Computed values

fluorinated bixbyite Y2O3(111), with 3.1 bridging F per nm², O atom (in C5H7O2; bonded to C, and to 2 Y of the surface) of reacted acetylacetone (enol) (split into C5H7O2 (on Y) and H (on O)), coverage 0.52 per nm² | HSE06 ΔSCF on r2SCAN+rVV10 geometries (remark: its lab check passed, but had no case like this; other products may be lower) | O 1s BE (vs. E_vac of the adsorbate-free surface, one-point calibration to experiment): 536.43 eV | O 1s binding energy shift relative to the substrate peak: 2.51 eV
hydroxylated β-Ga2O3(010) surface with 5.8 terminal and 5.8 bridging OH groups per nm², surface O atom (bonded to H and Ga, and to Sn of the adsorbate; donating an H bond to O; 0.5 Å below the adsorbate-free surface's top heavy atom) beside the adsorbed product of the step O-Sn(NMe2)3* + H2O → O-Sn(NMe2)2(OH)* + HNMe2 (earlier: Sn(NMe2)4 binds at O-H and loses NMe2 as HNMe2), adsorbate coverage of 0.73 per nm² | HSE06 ΔSCF on r2SCAN+rVV10 geometries (remark: its lab check passed, but had no case like this; the product may have lower forms) | O 1s BE (vs. E_vac of the adsorbate-free surface, one-point calibration to experiment): 536.84 eV | O 1s binding energy shift relative to the substrate peak: 1.08 eV